monoclinic ZrO2 in P21/c, chlorine–magnesium complex (Cl_{O}–Mg_{Zr}), charge -2, spin 1/2, on the O site with 3 Zr at a mean 2.09 Å, about C1 symmetry, nucleus: Zr with 7 O at 2.05 to 2.29 Å, 3.29 Å from the atom with the most spin
functional: r2SCAN on HSE06 geometries
remark: hardly checked against measurements for such a metal; much of the isotropic part may be the PAW potential's error; the isotropic part is numerically unsure by about 3 MHz; the orbital term is left out, and may be large; the isotropic part lacks core polarization; in a test radical the isotropic part was over 25% off the all-electron value
isotropic ⁹¹Zr hyperfine coupling a: 8.25 MHz